Computed values

## Ca₄FeGe₇O₂₈Zr₄ (P1)
r2SCAN results
volume: 13.5 Å³/atom

## Ag2CdGeTe3Se (P1)
r²SCAN+rVV10 results
density: 5.95 g/cm³
energy above competing phases: 20 meV/atom
cohesive energy: 2.95 eV/atom

## B₈P₈Si₁₅Ta (C2), (201)-oriented surface
r2SCAN results
remark: may be polar
surface energy: 1.70 J/m2

## OTa (Pm3̄m), (100)-oriented surface
r2SCAN results
surface energy: 1.81 J/m2

## Ag₂₄NiO₃₂Sb₇ (C2)
r2SCAN results
volume: 13.6 Å³/atom

## Ag₃Mg₅ (I4/mcm)
r2SCAN results
net moment: 0.00 μB/atom

## KLi₂S₄Sb (I4̄2m)
r²SCAN+rVV10 results
net moment: 0.00 μB/atom

## Dy₂O₆S (C2/c)
r²SCAN+rVV10 results
volume: 11.5 Å³/atom

## CaO₄₀Si₈Zn₁₅ (P1)
r2SCAN results
theoretical band gap: 2.97 eV

## DyTl (Pm3̄m), (110)-oriented surface
r2SCAN results
work function: 3.70 eV

## Cu₂Se₃Zr (C2/m)
the study of doping limits (r²SCAN+rVV10, against HSE06's band edges) results
n-type doping limit below the conduction-band bottom: 0.36 eV
p-type doping limit above the valence-band top: 0.01 eV
higher doping limit: 0.36 eV

## MgO₃Si ilmenite, point defect Coᵢ
r2SCAN results
volume that one added Co atom takes up: 17.7 Å³
change of the cell's net moment with one Co atom added: 1 μB

## ordered ZnSnAs₀.₅P₁.₅ (C2)
r2SCAN results
net moment: 0.00 μB/atom

## Cu2HgGeSeS3 (Cm), Ti on Cu's site
r²SCAN, against HSE06's band edges results
defect's deepest level, from the nearer band edge: 0.28 eV
peak of the defect's emission: 0.45 eV
defect's classical barrier to capture: 0.25 eV

## O₂SeU₂ (P3̄m1)
r2SCAN results
density: 10.35 g/cm³
energy above competing phases: -86 meV/atom
cohesive energy: 6.71 eV/atom
states at Fermi level: 0.04 per eV per atom

## Ca₈CdCo₇La₈Nb₈O₄₈ (P1)
r²SCAN+U results
net moment: 0.04 μB/atom

## chalcopyrite BeN₂Si, (112)-oriented surface
r2SCAN results
surface energy: 3.39 J/m2

## B₂O₅SrZn (P1̄)
r2SCAN results
energy of formation: -2.56 eV/atom

## kyanite (Al₂O₅Si), point defect Nᵢ
r²SCAN, against HSE06's band edges results
defect's donor level, below the conduction-band bottom: 5.43 eV
defect's acceptor level, above the valence-band top: 4.27 eV
defect's deepest level, from the nearer band edge: 3.43 eV

## Ba₂S₄V (Pnma)
a learned potential, on slabs that it relaxed and DFT didn't results
mean surface energy of the equilibrium shape, from slabs that a learned potential relaxed and DFT didn't: 0.492 J/m²
share of the equilibrium shape on its main form of face, from slabs that a learned potential relaxed and DFT didn't: 26 %
flatness of the equilibrium shape, from slabs that a learned potential relaxed and DFT didn't: 1.07
elongation of the equilibrium shape, from slabs that a learned potential relaxed and DFT didn't: 1.17
sphericity of the equilibrium shape, from slabs that a learned potential relaxed and DFT didn't: 0.92

## Tl2Cu2Zr3S8 (C2/m)
HSE06 results
theoretical least direct gap: 1.73 eV
theoretical band gap with spin-orbit coupling: 1.64 eV

## In₃Sc₁₀Te₃ (P6̄2m), (0001)-oriented surface
r2SCAN results
remark: on the Sc side of (0001), O next to Sc, H to In and Sc
barrier to splitting adsorbed H2O in r2SCAN: 0.41 eV
transition-state energy for splitting H2O in r2SCAN: -0.638 eV

## AgC₃O₃N₂H₃S (P2₁/c)
r2SCAN results
electronic permittivity by r2SCAN: 3.05

## BeSe₄Zn₃ (I4̄2m)
G0W0@r²SCAN, before the exciton results
theoretical band gap by G0W0, before the exciton: 3.39 eV

## AgCuGa₂O₄ (P6̄m2), point defect Hᵢ
r²SCAN, against HSE06's band edges results
formation energy of interstitial H⁺ at the valence-band top: 0.39 eV

## S₃V (P2₁/m)
r²SCAN+rVV10 results
exfoliation energy: 22.1 meV/Å²
exfoliation energy without the dispersion term: 4.5 meV/Å²

## ordered Ba₀.₂₅Sr₀.₇₅TiO₃ (P4/mmm)
HSE06 results
energy of formation: -3.26 eV/atom

## Mg₄NiPb (P4/nbm), (001)-oriented surface
the study of adsorption in HSE06+D4 (starting from r²SCAN's structures) results
adsorption energy of Cl by HSE06+D4: -1.89 eV
adsorption energy of OH by HSE06+D4: -1.56 eV
adsorption energy of Cl less that of OH by HSE06+D4: -0.326 eV

## C₃N₆Sm₂ (C2/m)
the study of doping limits (r²SCAN+rVV10, against HSE06's band edges) results
n-type doping limit below the conduction-band bottom: -0.41 eV
p-type doping limit above the valence-band top: 1.04 eV

## CuIn₄Li (I422), (110)-oriented surface
RPBE results
remark: relaxed again to a volume 9% larger than its try's
adsorption energy of O by RPBE: 0.26 eV
adsorption energy of CO by RPBE: -0.24 eV
adsorption energy of O less that of CO by RPBE: 0.50 eV

## Cs₂HgTe (Fm3̄m)
HSE06 results
theoretical least direct gap: 2.65 eV
theoretical band gap with spin-orbit coupling: 2.20 eV

## GeTa (P2₁3)
r2SCAN results
density: 12.64 g/cm³
energy above competing phases: 17 meV/atom
cohesive energy: 6.20 eV/atom
states at Fermi level: 0.31 per eV per atom